Calculated properties

Formula  Symmetry  System  Theory  Remark  Emission width at 0 K (electron capture at charge +3) [eV]
monoclinic hafnium oxide  P21/c, #14  Mo interstitial defect, total magnetic moment 1 μB for q = +3 and 2 μB for q = +2, metastable configuration at q = +3  r2SCAN  such values missed their lab check  0.51